Simulation summary

Within DFT (PBE), α-NiS (11-20) (P63/mmc, no. 194) (slab thickness = 5.1 Å) is found to have an electronic density of states near the Fermi level (within about 0.4 eV) of 0.764 states/eV per atom.

Within PBE+D2, a (110)-oriented surface of sinoite (Si2N2O) (slab thickness = 9.4 Å) is found to have an ionization energy of 6.7 eV.

Within SevenNet-l3i5+D3(BJ) (machine-learned potential), SnGeSi2O8 (P1, no. 1) is found to have a GH of 16.33 GPa, an E_Hill of 39.20 GPa, a frequency of the highest optical mode at Γ in the computed cell of 1109 cm^-1, an alloy formation enthalpy from the C2 parent compounds GeSiO4 and SnSiO4 of -5.600 meV/atom, a VRH Poisson's ratio of 0.200 and a longitudinal sound velocity vl (polycrystalline) of 3.707 km s⁻¹.

The (010) surface of SrCaH4 (Pmc21) (20.8 Å film) was studied in SCAN, where its EA equals 0.8 eV.

A 2D slab of MoSTe (R3m, no. 160) (2-layer slab) was studied in PBE+D3(BJ), where its mean nearest-neighbour (NN) spacing equals 2.516 Å, its out-of-plane distance between the outermost atoms equals 9.745 Å and its mean interlayer d-spacing equals 6.358 Å.

Within PBE+D2, the (110) surface of MoGeSi (I4mm) (11.5 Å film) is found to have an electronic density of states near the Fermi level (within about 0.2 eV) of 0.536 states/eV per atom.

AgAuIn2O4 (P-6m2, no. 187) was studied in DFT (PBEsol) (remark: without LO-TO splitting), where its ω_max(Γ) equals 643 cm^-1.

Within SevenNet-l3i5 (machine-learned potential), CoNiCuPd (Pmm2) is found to have a Debye temperature (elastic) of 359.4 K.

Substitutional Fe on the W site in TaW (Cmmm, no. 65) (25% Fe doping) was studied in DFT (PBEsol), where its unit-cell parameter a equals 3.175 Å, its lattice parameter b equals 4.519 Å, its unit-cell parameter c equals 4.446 Å, its average distance from the impurity site to the 8 nearest atoms equals 2.747 Å and its atomic volume change ΔΩ/Ω0 equals -3.494 %.

Within DFT (PBEsol), substitutional Pb on the Ti site (site 3 of 3) in HfTi5N6 (P2/m, no. 10) (20% Pb doping) is found to have an electronic density of states near the Fermi level (within about 0.4 eV) of 0.344 states/eV per atom.

Within SevenNet-0 (machine-learned potential), substitutional Ge on the Al site in RuAl2 (P4/mmm, no. 123) (substitution level 1/16) is found to have a substitutional energy of 0.2 eV.

Within DFT (PBEsol), InGaTe2 (11-20) (R-3m, no. 166) (slab thickness = 8.5 Å) is found to have an electron work function of 4.6 eV.

A neutral N vacancy (site 3 of 3) in Ti3HfCN3 (R3m) (32-atom cell) was studied in DFT (PBE), where its electronic density of states near the Fermi level (within about 0.4 eV) equals 0.377 states/eV per atom.

Within DFT (PBE), a sheet of HfTiS4 (C2/c) (2 layers) is found to have a theoretical smallest valence-to-conduction band gap at the same k-point of 0.527 eV.

WMoS2Se2 (Cm) was studied in r2SCAN+D3(BJ), where its mean interlayer d-spacing equals 6.378 Å.

Substitutional Au on the Zn site in α-ZnCl2 (substitution level 1/10) was studied in DFT (PBEsol), where its M_tot per cell equals 1 Bohr magnetons and its maximum site-projected spin moment equals 0.393 Bohr magnetons.

As substituting for Te in Pb2STe (R-3m) (14.3% As) was studied in DFT (PBEsol), where its theoretical largest gap near EF equals 0.453 eV and its theoretical E_gap (HOMO-LUMO) equals 0.000 eV.

Within DFT (PBE), La2ScAlO6 (R-3, no. 148) (remark: without LO-TO splitting) is found to have an ω_max(Γ) of 693 cm^-1.

Within SevenNet-l3i5 (machine-learned potential), pyrochlore Lu2Zr2O7 (Fd-3m) is found to have a mean atomic volume of 13 Å^3/atom.

SnGeSi (001) (C2/m, no. 12) (hydrogen-terminated film, 10.6 Å thick) was studied in DFT (PBEsol), where its ionization energy equals 4.7 eV.

Rb2S (010) (Pnma, no. 62) (slab thickness = 10.1 Å) was studied in DFT (PBEsol), where its surface energy equals 0.2 J m⁻².

A sheet of HfSTe (P3m1) (1 layer) was studied in rVV10, where its electron work function equals 4.8 eV.

Within DFT (PBEsol), Lu substituting for Zr (4-fold site) in Zr3GeO8 (I-42m) (1 in 6) is found to have a substitutional energy of 2.4 eV.

A (0001) film of AgCu3O2 (about 12 Å thick (on the ordered crystal's own axes), with S for the outermost O) was studied in HSEsol, where its EA equals 4.1 eV.